Compound; Symmetry; System; Functional; Result
La4BiPdSe3(11-20) surface; R3m, rhombohedral; -; r2SCAN+rVV10; surface energy 0.8 J/m²
Li2AuSn2; I41/amd, tetragonal; -; r²SCAN; "shear modulus 20 GPa; Young's modulus 54 GPa"
LiB; R-3m; spin-orbit: if heavy; anisotropic Eliashberg theory in r2SCAN; superconducting temperature by anisotropic Eliashberg theory in r2SCAN, with any correction for spin-orbit coupling 20.3 K
BaCaFe2N2; P-4m2; -; r²SCAN; "shear modulus 45 GPa; Young's modulus 116 GPa"
GaSe; I4/mcm, tetragonal; -; r2SCANh; magnetic moment 0.0 μB per atom
InC3Te; R-3m, rhombohedral; temperature: 300; HSE06+D3; "share of the heat-carrying phonons' scattering that is by four-phonon collisions at 300 K by the Boltzmann equation in HSE06 6.0 %; free path beyond which half of the heat is carried at 300 K by the Boltzmann equation in HSE06 136.6 nm"
LiInSn2(212) surface; P4/mmm, tetragonal; -; r²SCAN; surface energy 0.4 J/m²
Ba4ZrTi2SnO12; R-3m, rhombohedral; -; HSE06; magnetic moment 0.0 μB per atom